{"compound": "cubic VO", "method": "PBEsol+U", "calculated band gap [eV]": 0.56}
{"compound": "ScAlN2", "space_group": "P3m1", "system": "at 10 GPa", "method": "r²SCAN", "calculated band gap [eV]": 2.17}
{"compound": "GaBAsSb", "space_group": "Pmm2", "system": "uniaxial [100] strain of +1.5%", "method": "r²SCAN+D4", "calculated band gap [eV]": 0.00}
{"compound": "rock-salt LiBr", "system": "pressure: 1.5 GPa", "method": "HSE06@PBE", "calculated band gap [eV]": 6.39, "experiment": "LiBr (rock salt, Fm-3m) at ambient pressure: band gap 7.6 eV (mostly low-temperature values)"}
{"compound": "Zn3MgCa2O6", "space_group": "R3", "system": "(0001) in-plane biaxial strain of -1%", "method": "PBE+D3(BJ)", "calculated band gap [eV]": 1.73}
{"compound": "PbSrZrSnO6", "space_group": "P4/mmm", "method": "HSE06@PBE", "calculated band gap [eV]": 3.63}
{"compound": "Sn4GeS3Te2", "space_group": "Cm", "system": "uniaxial [010] strain of +4.5%", "method": "HSE06", "calculated band gap [eV]": 0.00}
{"compound": "Si2CGe", "space_group": "P3m1", "system": "(10-10) in-plane biaxial strain of -2%", "method": "GFN1-xTB (tight binding)", "calculated band gap [eV]": 0.00}
{"compound": "CuAgRbBr4", "space_group": "P4/nmm", "method": "r²SCAN", "calculated band gap [eV]": 0.00}
{"compound": "Ta2O5", "space_group": "Cmmm", "method": "SCAN", "calculated band gap [eV]": 2.57, "experiment": "Ta2O5 (phase not stated): band gap 3.9 eV"}
{"compound": "La2O3", "space_group": "P6/mmm", "method": "GW (G₀W₀@PBE)", "calculated band gap [eV]": 2.57, "experiment": "La2O3 (hexagonal, P-3m1): band gap 5.8 eV"}
{"compound": "GaBCO", "system": "atomically thin sheet", "method": "GLLB-SC", "calculated band gap [eV]": 2.83}
{"compound": "LuRbSe2", "space_group": "R-3m", "system": "uniaxial [0001] strain of +1.5%", "method": "PBEsol", "calculated band gap [eV]": 1.70}
{"compound": "Zn3SSe2", "space_group": "Immm", "method": "TPSS", "calculated band gap [eV]": 0.00}
{"compound": "InLiCs2Cl6", "space_group": "R-3m", "system": "(0001) in-plane biaxial strain of -1.6%", "method": "HSE06@PBE", "calculated band gap [eV]": 4.75}
{"compound": "Sn2Ge3Si3", "space_group": "Cm", "system": "uniaxial [100] strain of +1%", "method": "optB88-vdW", "calculated band gap [eV]": 0.00}